Computed values

Formula; Space group; Functional; Result
C₄H₁₂AgNS₅; Cc, #9; r2SCAN+rVV10 shifted to the HSE06 gap; "refractive index at 589 nm in a direction 17° from the a axis 1.96; refractive index for 589 nm light polarised parallel to the b-axis 1.98; n(589 nm) at 18° from c 2.20"
Na₂NiRh₃F₁₂; R3̄m, #166; HSE; calculated energy gap 0.00 eV